double perovskite CuO₆Sr₂Te, temperature: 300; HSE06 (remark: without scattering by spins); HSE06 BTE lattice thermal conductivity κL in the best-conducting direction at room temperature 2.24 W/(m K); isotopically pure mean κL at room temperature (HSE06, BTE) 2.08 W/(m K); κL along a at room temperature (HSE06, BTE) 2.24 W/(m K); bb component of the lattice thermal conductivity tensor at room temperature (BTE with HSE06 force constants) 2.24 W/(m K); c-axis lattice thermal conductivity at room temperature from the Boltzmann transport equation with HSE06 1.76 W/(m K)
Sc₂SiTe (I4₁/amd), temperature: 300, grain: 20; HSE06 (remark: without scattering by electrons; metallic, and in good metals electrons carry most of the heat; the lattice part leaves out scattering by electrons, so may be too high); HSE06 BTE lattice thermal conductivity κL in the best-conducting direction at room temperature 12.70 W/(m K); isotopically pure mean κL at room temperature (HSE06, BTE) 10.94 W/(m K); κL along a at room temperature (HSE06, BTE) 12.70 W/(m K); bb component of the lattice thermal conductivity tensor at room temperature (BTE with HSE06 force constants) 12.70 W/(m K); c-axis lattice thermal conductivity at room temperature from the Boltzmann transport equation with HSE06 6.57 W/(m K)
BMg₂N₃Zn (P6₃/mmc); HSE06; HSE06 BTE lattice thermal conductivity κL in the best-conducting direction at room temperature 40.26 W/(m K)
β-NaFeO2-type MgN₂Sn; HSE06; HSE06 BTE lattice thermal conductivity κL in the best-conducting direction at room temperature 48.94 W/(m K)
CaO₆V₄ (C2/c), temperature: 300; HSE06 (remark: without scattering by spins); HSE06 BTE lattice thermal conductivity κL in the best-conducting direction at room temperature 14.47 W/(m K); isotopically pure mean κL at room temperature (HSE06, BTE) 9.30 W/(m K); κL along a at room temperature (HSE06, BTE) 14.44 W/(m K); bb component of the lattice thermal conductivity tensor at room temperature (BTE with HSE06 force constants) 7.13 W/(m K); c-axis lattice thermal conductivity at room temperature from the Boltzmann transport equation with HSE06 6.26 W/(m K)
AlCuS₄Zn₂ (I4̄2m); HSE06; HSE06 BTE lattice thermal conductivity κL in the best-conducting direction at room temperature 11.52 W/(m K)
Ga₂O₅Zn₂ (R3m), temperature: 300; HSE06; HSE06 BTE lattice thermal conductivity κL in the best-conducting direction at room temperature 10.00 W/(m K); isotopically pure mean κL at room temperature (HSE06, BTE) 9.70 W/(m K); HSE06-BTE ratio of four-phonon to total scattering for heat-conducting modes at room temperature 7.4 %; phonon MFP at 50% of cumulative κL at room temperature from the HSE06 Boltzmann transport equation 20.7 nm; κL along a at room temperature (HSE06, BTE) 10.00 W/(m K); bb component of the lattice thermal conductivity tensor at room temperature (BTE with HSE06 force constants) 10.00 W/(m K)
O₈SiTi₃ (P4̄3m), temperature: 300; HSE06; HSE06 BTE lattice thermal conductivity κL in the best-conducting direction at room temperature 3.51 W/(m K); isotopically pure mean κL at room temperature (HSE06, BTE) 3.51 W/(m K); HSE06-BTE ratio of four-phonon to total scattering for heat-conducting modes at room temperature 12.3 %; phonon MFP at 50% of cumulative κL at room temperature from the HSE06 Boltzmann transport equation 2.1 nm; κL along a at room temperature (HSE06, BTE) 3.51 W/(m K); bb component of the lattice thermal conductivity tensor at room temperature (BTE with HSE06 force constants) 3.51 W/(m K)